Simulation summary

Compound & Space group & Case & lab value & Method & Remark & Result \\
\hline
P-4m2 AlInP2(112) [zincblende (110)] on Fd-3m Ge(110), fit 2 & - & - & - & r2SCAN+rVV10 with HSE06 band edges & - & VBM of the film relative to the substrate -1.29 eV; CBM of the film relative to the substrate 0.224 eV \\
amorphous B$_{0.8}$Ba$_{0.2}$O$_{1.4}$/4H-SiC & - & - & - & dielectric-dependent PBE0 & a learned potential made the glass & theoretical insulator bandgap E$_g$ 8.39 eV \\
film of CrB-type TaB (010) on hexagonal Ti$_5$Si$_3$ (10$\bar{1}$1), fit 2 & - & - & - & r2SCAN+rVV10 & - & ideal work of separation 5.18 J/m2; shortest interatomic distance across the interface 2.47 Å; contact potential V$_c$ 0.922 eV \\
Cu & Im-3m & (110) surface & Cu (fcc, Fm-3m): work function 4.7 eV ((110) face) & r²SCAN & - & E$_{vac}$ − E$_F$ 4.76 eV \\
β-(In$_x$Ga$_{1-x}$)$_2$O$_3$ (x = 0.125)/β-(Al$_x$Ga$_{1-x}$)$_2$O$_3$ (x = 0.125) heterojunction, coherently strained to ($\bar{2}$01)-oriented β-Ga$_2$O$_3$ & - & - & - & a dielectric-dependent hybrid + SOC & this method failed a lab check: barrier for holes & VBM of the first layer relative to the second layer 0.167 eV \\
Si$_{1-x}$Sn$_x$ (x = 0.125)/Si heterojunction, coherently strained to (110)-oriented Si$_{0.875}$Sn$_{0.125}$ & - & - & - & HSE06 + SOC & - & CBM of the second layer relative to the first layer -0.0889 eV; VBM of the first layer relative to the second layer 0.186 eV; theoretical E$_g$(first layer) 0.839 eV; theoretical E$_g$(second layer) 0.936 eV \\
Cs2HfTe3O12 & R-3m & (11-20) surface & - & r²SCAN & - & E$_{surf}$ 1.11 J/m2 \\
orthorhombic Pd$_3$B (001) contact to tetragonal Cu$_2$S (100) & - & - & - & r2SCAN+rVV10 with HSE06 band edges & this method failed a lab check: a barrier's change between two metals on one substrate & Schottky barrier height for electrons 0.478 eV; Schottky barrier height for holes 0.839 eV \\
Fd-3m MgRh2O4(100) on Ima2 Ba2In2O5(100) & - & - & - & r2SCAN+rVV10 & - & shortest interatomic distance across the interface 1.90 Å; dipole potential step across the interface 0.750 eV \\
film of L12 VIr$_3$ (100) on loellingite FeAs$_2$ (101) & - & - & - & r2SCAN+rVV10 & this method failed a lab check: work of separation & ideal work of separation 4.29 J/m2 \\
Fm-3m CaSe(100) on R-3m CuCrO2(1-102) & - & - & - & r2SCAN+rVV10 with HSE06 band edges & - & VBM of the film relative to the substrate 0.287 eV; CBM of the film relative to the substrate -0.127 eV \\
film of TiSi2-type RuAl$_2$ (001) on orthorhombic TlAgTe (100), fit 2 & - & - & - & r2SCAN+rVV10 & - & ideal work of separation 1.28 J/m2; shortest interatomic distance across the interface 2.62 Å; dipole potential step across the interface 0.839 eV \\
TiNBr/In2Se3-tet bilayer & - & - & - & r2SCAN+rVV10 with HSE06 band edges & unreliable, as it has next to no gap & CBM of the top layer relative to the bottom layer -1.06 eV \\
Pa$_2$VS$_6$ & P2$_1$/c & - & - & r2SCAN+rVV10 & - & formation enthalpy -1.72 eV per atom \\
film of hexagonal Sc$_2$O$_2$S (0001) on rhombohedral NaScO$_2$ (10$\bar{1}$4), fit 2 & - & - & - & r2SCAN+rVV10 & - & ideal work of separation 1.21 J/m2; shortest interatomic distance across the interface 2.04 Å; dipole potential step across the interface 1.69 eV \\
C$_{49}$-TiSi$_2$/Si (001) interface, with segregated Ge & - & - & - & r2SCAN with HSE06 band edges & this method failed a lab check: a barrier's change on adding atoms & Schottky barrier height for electrons 0.547 eV; Schottky barrier height for holes 0.572 eV \\
film of tetragonal VNi$_3$ (101) on cubic InAs (110) & - & - & - & r2SCAN+rVV10 & - & shortest interatomic distance across the interface 2.34 Å; dipole potential step across the interface 0.317 eV \\
film of fcc Cu (110) on tetragonal Sr$_3$SiO$_5$ (101), fit 2 & - & - & - & r2SCAN+rVV10 & - & shortest interatomic distance across the interface 1.93 Å; dipole potential step across the interface 1.78 eV \\
Fm-3m Pt(100) on R-3m B6O(0001), fit 3 & - & - & - & r2SCAN+rVV10 & this method failed a lab check: work of separation & ideal work of separation 4.61 J/m2 \\
Pnma Pd3B(010) on R-3m Bi2Te2Se(0001) & - & - & - & r2SCAN+rVV10 & - & shortest interatomic distance across the interface 2.60 Å; dipole potential step across the interface 0.00879 eV \\
P42/mmc PtS(100) on P63/mmc InSe(0001), fit 2 & - & - & - & r2SCAN+rVV10 with HSE06 band edges & - & VBM of the film relative to the substrate 1.09 eV; CBM of the film relative to the substrate 1.54 eV \\
film of C15 ScNi$_2$ (111) on zinc-blende ZnTe (110) & - & - & - & r2SCAN+rVV10 & - & shortest interatomic distance across the interface 2.30 Å; dipole potential step across the interface -0.222 eV \\
Pb$_2$Y$_2$O$_7$ & Fd$\bar{3}$m & - & - & r²SCAN & - & density ρ 7.71 g/cm³; signed distance to the hull of all other phases (positive above) -35 meV/atom; cohesive energy (E$_{coh}$) 5.39 eV per atom \\
Mo0.75W0.25Se2 on MoS2 & - & - & - & HSE06 with r2SCAN's spin-orbit shift & - & theoretical E$_g$(bottom layer) 2.07 eV; theoretical E$_g$(top layer) 1.78 eV \\
film of cubic MgAg (110) on tetragonal TiAl (101) & - & - & - & r2SCAN+rVV10 & - & ideal work of separation 2.29 J/m2; shortest interatomic distance across the interface 2.55 Å; contact potential V$_c$ -0.223 eV \\
amorphous Al0.5Ta0.5O1.22N0.52 on 4H-SiC & - & - & - & r2SCAN with hybrid band edges & a learned potential made the glass; this method failed a lab check: barrier for electrons & conduction band discontinuity (barrier for electrons) -0.135 eV \\
R-3m RbNdS2(0001) on F-43m GaAs(111)B & - & - & - & r2SCAN+rVV10 & - & ideal work of separation 0.515 J/m2; shortest interatomic distance across the interface 3.45 Å; dipole potential step across the interface -2.98 eV \\
tetragonal InGaSb$_2$ (100) [zincblende (110)] on tetragonal CuInSe$_2$ (101) & - & - & - & r2SCAN+rVV10 with HSE06 band edges & - & VBM of the film relative to the substrate 0.664 eV; CBM of the film relative to the substrate 0.0347 eV \\
Au (100)/1L WSe$_2$ junction & - & - & - & r2SCAN+rVV10 with HSE06 band edges & this method failed a lab check: a barrier's change between two contacts, against spectra & Schottky barrier height for electrons 0.893 eV; Schottky barrier height for holes 0.857 eV \\
fcc Pd (111) contact to monoclinic HgCdO$_2$ (100) & - & - & - & r2SCAN+rVV10 with HSE06 band edges & this method failed a lab check: a barrier's change between two metals on one substrate & Schottky barrier height for electrons 0.238 eV; Schottky barrier height for holes 1.61 eV \\
Al$_{0.625}$Ga$_{0.375}$As$_{0.5625}$Sb$_{0.4375}$/In$_{0.5}$Ga$_{0.5}$As$_{0.875}$Sb$_{0.125}$ heterojunction, coherently strained to (001)-oriented InP & - & - & - & HSE06 + SOC & - & CBM of the second layer relative to the first layer -0.992 eV; VBM of the first layer relative to the second layer -0.0915 eV; theoretical E$_g$(first layer) 1.54 eV; theoretical E$_g$(second layer) 0.458 eV \\
P4/mmm CoPt(101) on C2/c Y2SiO5(11-1) & - & - & - & r2SCAN+rVV10 with HSE06 band edges & this method failed a lab check: a barrier's change between two metals on one substrate & Schottky barrier height for electrons 3.22 eV; Schottky barrier height for holes 3.34 eV \\